Simulation summary

| Formula | Symmetry | Method | Result |
|---|---|---|---|
| YWO4 | Cmmm | r²SCAN+U | nearest neighbours (W–O) 1.89 Å; nearest neighbours (Y–O) 2.24 Å |
| tetragonal CaMnSn | P4/nmm | r²SCAN | nearest neighbours (Mn–Sn) 2.81 Å; nearest neighbours (Ca–Sn) 3.27 Å |
| Ca5MnSe6 | C2/m | r²SCAN+rVV10 | nearest neighbours (Mn–Se) 2.81 Å; nearest neighbours (Ca–Se) 2.91 Å |
| tetragonal TiNi6Cu | P4/mmm | r²SCAN | nearest neighbours (Ni–Cu) 2.48 Å; nearest neighbours (Ni–Ni) 2.48 Å; nearest neighbours (Ti–Ni) 2.51 Å |
| tetragonal TaPd2Pt5 | I4/mmm | r²SCAN | nearest neighbours (Pt–Pt) 2.75 Å; nearest neighbours (Ta–Pt) 2.75 Å; nearest neighbours (Pd–Pt) 2.79 Å |
| orthorhombic Sc3Pd4Ge4 | Immm | r²SCAN | nearest neighbours (Pd–Ge) 2.47 Å; nearest neighbours (Sc–Ge) 2.91 Å |
| orthorhombic V6WCr5 | Cmmm | r²SCAN | nearest neighbours (V–Cr) 2.52 Å; nearest neighbours (V–W) 2.59 Å |
| orthorhombic Sr3Rh4As4 | Pmmm | r²SCAN | nearest neighbours (Rh–As) 2.37 Å; nearest neighbours (Sr–As) 3.19 Å; nearest neighbours (Sr–Rh) 3.25 Å |
| tetragonal LaCuGa6 | P4/mmm | r²SCAN | nearest neighbours (Ga–Ga) 2.43 Å; nearest neighbours (Cu–Ga) 2.55 Å; nearest neighbours (La–Ga) 3.34 Å |
| triclinic WNi5Ir4 | P-1 | r²SCAN | nearest neighbours (Ni–Ir) 2.53 Å; nearest neighbours (Ni–Ni) 2.59 Å; nearest neighbours (W–Ni) 2.59 Å |
| Y2MgZn | P4/mmm | r²SCAN | nearest neighbours (Y–Mg) 3.19 Å; nearest neighbours (Y–Zn) 3.19 Å |
| orthorhombic PbTiOF4 | Pbcm | r²SCAN+rVV10 | nearest neighbours (Ti–O) 1.84 Å; nearest neighbours (Ti–F) 1.88 Å; nearest neighbours (Pb–F) 2.38 Å |